{"formula": "adsorbate-free Cu(111)", "case": "surface Cu atom (bonded to 9 Cu, and to W of the adsorbate; 0.1 Å below the adsorbate-free surface's top heavy atom) beside reacted WO2Cl2 (split into ClO2W (on Cu) and Cl (on Cu)), adsorption density 1.14 nm⁻²", "xc": "RPBE ΔSCF on r2SCAN+rVV10 geometries", "remark": "its lab check passed, but had no case like this; other products may be lower", "BE(Cu 2p3/2) relative to the Fermi edge with single-line experimental calibration [eV]": 933.10, "Cu 2p3/2 chemical shift referenced to the substrate's own Cu 2p3/2 line [eV]": 0.29}